First-principles data

K1 S2 Sc1(10-14) surface (R-3m) / r²SCAN+rVV10 / ionization potential (IP): 5.0 eV
ZnRuO4 (I-4) / DFT (r2SCAN) / ΔE_f: -1.0 eV per atom
Mg4ZrTi5O16 (P1), no spin / r²SCANh / calculated energy gap: 4.3 eV
Al1 Pd4 (P2_13) / r²SCAN+rVV10 / mass density: 10.35 g/cc / E_compound − E_competing phases: 21 meV per atom / cohesive energy (E_coh): 4.82 eV per atom / DOS at the Fermi level: 0.41 per eV per atom
SmMn2Ge2 (I4/mmm) / DFT (r2SCAN) / V/N: 19 Å³ per atom
Bi1 In27 P26 (F-43m) / r²SCAN+rVV10 / compression modulus: 69 GPa
Y2S3 (Fddd) / DFT (r2SCAN) / compression modulus: 53 GPa
In2 Nd1 Rh1 (Cmcm) / r²SCAN+rVV10 / V/N: 22 Å³ per atom
Ca1 Se4 Tm2(001) surface (Pnma) / the study of adsorption in HSE06 (starting from r²SCAN's structures) / O adsorption energy (HSE06): 0.89 eV / S adsorption energy (HSE06): 0.27 eV / HSE06 adsorption energy difference ΔE_O* − ΔE_S*: 0.62 eV
Mn2 Rh1 S8 Ti2 (C2/m) / DFT (r2SCAN) / V/N: 18 Å³ per atom
Ag1 Gd2 Os1 (P4/mmm) / DFT (r2SCAN) / G: 36 GPa / tensile modulus: 93 GPa
Cu1 Ge1 P1 S1 (Pca2_1) / DFT (r2SCAN) / V/N: 19 Å³ per atom
Ca5Ga6O14 (Cmc21), interstitial Li / a hydrogen-like model (on r²SCAN's band mass) (remark: a hydrogen-like estimate) / donor energy level below the bottom of the conduction band: 0.05 eV / ionization energy of the deepest defect level, measured from the nearer band edge: 0.05 eV
Ni4 Sc3 Y1 (P2_1/m) / DFT (r2SCAN) / G: 27 GPa / tensile modulus: 74 GPa
strontium thiocyanate (Sr(SCN)2) (C2/c), (100) surface plane / DFT (r2SCAN) / ionization potential (IP): 6.7 eV
Sc4S3 (Cmcm) / DFT (r2SCAN) / mass density: 3.55 g/cc / E_compound − E_competing phases: 102 meV per atom / cohesive energy (E_coh): 5.29 eV per atom / DOS at the Fermi level: 0.47 per eV per atom